First-principles data

Si(111) with one H on each top Si atom, etch step Br2(g) → Br (on a further H) + Br (on a further Si), with the surface's Si-Si and Si-H parted, which frees HBr, with the surface's Si-H formed (the first reaction of Br2 near the Si-Si back bond of (*Si)2SiBr2; once the site has reacted with 1 HBr), surface unit cell of 1.15 nm² by transition-state theory on HSE06-D3(BJ)//r²SCAN+rVV10 (remark: r2SCAN+rVV10 missed its lab check on barriers; another bond may react more easily) -> base-10 logarithm of the forward rate per unoccupied site in s⁻¹, from the gas at 1 Torr, 25 °C -7.4, base-10 logarithm of the forward rate per unoccupied site in s⁻¹, from the gas at 1 Torr, 250 °C -3.4, base-10 logarithm of the forward rate per unoccupied site in s⁻¹, from the gas at 1 Torr, 600 °C -1.2, log10 k_ads→TS (s⁻¹) at 25 °C, adsorbed state as reactant -3.9, log10 k_ads→TS (s⁻¹) at 250 °C, adsorbed state as reactant 3.0, log10 k_ads→TS (s⁻¹) at 600 °C, adsorbed state as reactant 6.6
pristine NiAl(110), ordered monolayer of the thiol C18H38S (R-SH → RS* + ½ H2, R = octadecyl), 2-molecule cell, 3.46 molecules/nm² by optB88-vdW on rev-vdW-DF2 geometries (remark: not checked against measurements; noisy by about 0.05 eV) -> Φ_bare 4.90 eV
amorphous SiO2 with 4.1 OH/nm², band of the Si-O stretch of OH bonded to Si (mixed with the motion of the slab's own bonds; Si-O stretch of O bonded to Mo and Si; the higher in wavenumber of 2 such; 4 modes per cell) at the reacting site after the step O-H* + O-MoOCl3* → (O)2MoOCl2* + HCl (earlier: MoOCl4 binds at O-H and loses Cl as HCl), 1.5 nm² supercell by rev-vdW-DF2 (remark: not checked against measurements; one small patch, and a learned potential made the glass; the product may have lower forms) -> infrared intensity I_⊥ (per cell, field perpendicular to the surface plane) 210 km/mol
rutile GeO2 in P42/mnm, Y on Ge's site, charge +1, spin 1, about C2v symmetry, nucleus: O with 2 Ge at 1.82 Å and 1 Y at 2.11 Å, 2.88 Å from the atom with the most spin, mean of 2 alike by r²SCAN on HSE06 geometries (remark: in a test radical the isotropic part was over 25% off the all-electron value) -> ¹⁷O isotropic hyperfine coupling constant -2.35 MHz, anisotropic ¹⁷O hyperfine coupling constant b (A∥ = a + 2b) -2.04 MHz
hexagonal La2O3 in P-3m1, Y on La's site next to Y on La's site, charge +1, spin 1/2, about Cs symmetry, nucleus: La with 7 O at 2.33 to 2.93 Å, 2.93 Å from the atom with the most spin by HSE06 (remark: the isotropic part lacks core polarization) -> ¹³⁹La A-tensor principal component (smallest in magnitude) 3.07 MHz, principal ¹³⁹La hyperfine coupling of second-largest magnitude -3.65 MHz, principal ¹³⁹La hyperfine coupling of largest magnitude -3.91 MHz
gaseous Ru(PhEt)(C4H6), name: (butadiene)(ethylbenzene)ruthenium by G0W0@ωB97X-D3(BJ)//ωB97X-D3(BJ) (remark: not checked against measurements) -> E_B of occupied level 1 (numbered from the HOMO, degenerate levels grouped) 6.8 eV, E_B of occupied level 2 (numbered from the HOMO, degenerate levels grouped) 7.2 eV, E_B of occupied level 3 (numbered from the HOMO, degenerate levels grouped) 7.7 eV, E_B of occupied level 4 (numbered from the HOMO, degenerate levels grouped) 8.0 eV, E_B of occupied level 5 (numbered from the HOMO, degenerate levels grouped) 8.7 eV, E_B of occupied level 6 (numbered from the HOMO, degenerate levels grouped) 10.3 eV
zero-bias junction of w-AlN(0001) with O-terminated RuO2(101) on both sides, 8 cation planes thick, rutile RuO2 strained to fit the film, single domain, polarized from bottom to top, with one N moved from the film's outermost layer into the electrode at the bottom interface, one per 50 Å², neutral cell, planes counted from the interface that the polarization points away from by r²SCAN+rVV10 (remark: not checked against measurements; an electrode reconstructed; the vacancy moved or changed its form; the defect may be spread over several sites) -> shift of the local bands in cation layer 1 caused by the defect, measured from the Fermi energy 0.41 eV, shift of the local bands in cation layer 2 caused by the defect, measured from the Fermi energy 0.36 eV, shift of the local bands in cation layer 3 caused by the defect, measured from the Fermi energy 0.30 eV, shift of the local bands in cation layer 4 caused by the defect, measured from the Fermi energy 0.24 eV, shift of the local bands in cation layer 5 caused by the defect, measured from the Fermi energy 0.18 eV, shift of the local bands in cation layer 6 caused by the defect, measured from the Fermi energy 0.12 eV
pristine α-Al2O3(0001), surface Al atom (bonded to 3 O, and to F of the adsorbate; 0.3 Å above the adsorbate-free surface's top heavy atom; Al-O 1.71 to 1.74 Å, Al-adsorbate F 1.78 Å) beside intact adsorbed SF4, surface coverage 0.73 nm⁻² by r²SCAN on r²SCAN+rVV10 geometries (remark: partly dissociated, with a bond stretched by over 18%; at best metastable, as a reacted form is lower) -> Bader charge on Al in the ground state 2.48 e, q_Bader(Al) with the core hole (hole charge included) 2.99 e
unmodified niobium (110), ordered monolayer of the carboxylic acid C9H18O2 (R-COOH → RCOO* + ½ H2, R = octyl), 2-molecule cell, 5.21 molecules/nm² by r²SCAN+rVV10 on rev-vdW-DF2 geometries (remark: not checked against measurements; a carboxylate has bent over, and binds through its carbon too) -> monolayer formation energy per molecule from the uncoated substrate and the vapor (negative values favorable) -3.85 eV
antipolar orthorhombic (Pbca) ZrO2 with Se on 3.12% of the anion sites, stress-free, Zr32O62Se2 cell by r²SCAN+rVV10 (remark: not checked against measurements) -> total energy relative to the ferroelectric orthorhombic phase (Pca21) -18.2 meV per formula unit
non-crystalline In–Ga–Zn oxide with [In]:[Ga]:[Zn] = 1:4:1, In atom (neighbours O at 2.01, 2.05, 2.07 and 2.08 Å; nearest metal Ga at 3.16 Å; 3.41 Å from the defect) at an O vacancy holding one H (charge 0; as H on metal; the missing O was bonded to 3 Ga; nearest metals Ga at 1.8 Å, Ga at 2.1 Å, Ga at 2.3 Å, Zn at 2.8 Å and Ga at 3.1 Å) by r2SCAN (remark: a learned potential made the glass; this form is never the stable one in HSE06) -> s-projected atomic spin population (PAW sphere) 0.004 electrons, p-projected spin density integrated over the atomic PAW sphere 0.001 electrons, d-orbital spin population in the atom's PAW sphere 0.000 electrons
beta-silicon nitride, complex formed by an oxygen-for-nitrogen substitution and a vacancy on the nitrogen sublattice (O_N–V_N), 3-fold Si-coordinated N site (mean distance 1.73 Å) and 3-fold Si-coordinated N site (mean distance 1.74 Å), total magnetic moment 0 μB for q = 0 and 1 μB for q = -1, metastable configuration for q = 0 by DD-r²SCAN (remark: such values missed their lab check) -> reorganisation energy λ for q = 0, starting at the q = -1 equilibrium geometry 0.99 eV, Huang-Rhys parameter for charge state 0, from the relaxed geometry of charge state -1 28, effective phonon energy at charge 0, 0/-1 configuration coordinate 30 meV, reorganisation energy λ for q = -1, starting at the q = 0 equilibrium geometry 1.33 eV, Huang-Rhys parameter for charge state -1, from the relaxed geometry of charge state 0 34, effective phonon energy at charge -1, 0/-1 configuration coordinate 35 meV